First-principles data

ordered Sn0.5Ge0.5Se0.5Te0.5 in R3m, (010) slab, film thickness 4.2 Å | HISS | conduction band minimum below the vacuum level 3.73 eV
ordered Cd0.5Zn0.5S in Pmc2_1, (010) slab, film thickness 13.8 Å | r²SCAN+D3(BJ) | conduction band minimum below the vacuum level 3.86 eV
CdGeO3 in C2/c, (001) slab, film thickness 5.3 Å | PBEsol+D3(BJ) | conduction band minimum below the vacuum level 4.73 eV
CsAgCl2, (001) film, about 11 Å thick, with Na for the outermost Ag | PBEsol+D3 | conduction band minimum below the vacuum level 1.70 eV
ordered Cd0.8Zn0.2S0.2Te0.8 in Imm2, (100) slab, film thickness 8.9 Å | r²SCAN (remark: doubtful: the cells may differ in a second way, such as a distortion that only some of them made, so their differences needn't come from the stated change) | conduction band minimum below the vacuum level 3.74 eV
ordered AlP0.4As0.2Sb0.4 in Imm2, (100) slab, film thickness 4.1 Å | HSE06 | conduction band minimum below the vacuum level 3.49 eV
Cd3S2Te in Imm2, (010) slab, film thickness 6.4 Å | LDA | conduction band minimum below the vacuum level 4.27 eV
calcium lead oxide (CaPbO3) in Pnma, (100) slab, film thickness 8.9 Å | PBEsol | conduction band minimum below the vacuum level 5.50 eV